Computed values

Formula, System, Method, Remark, "Transition-state energy relative to that on the clean surface, both referenced to the gas phase [eV]"
the reaction H2* → 2 H* on Ru(0001) precovered with 1.9 acac per nm², "1.59 nm² cell, acac: acetylacetonate", optB88-vdW//rev-vdW-DF2, the same calculation in rev-vdW-DF2 missed its lab check on clean surfaces' barriers; the clean surface's cell may differ in width, 0.12
"loss of one H atom from adsorbed BH₃ to the Mo(110) surface, leaving BH₂* and H*, at a fluorine precoverage of 10.7 atoms per nm²", 1.12 nm² cell, rev-vdW-DF2, "this method missed its lab check on clean surfaces' barriers; the layer has a lower arrangement that the search missed; the layer rearranges into a higher form than its reference, and a lower one may exist", 0.19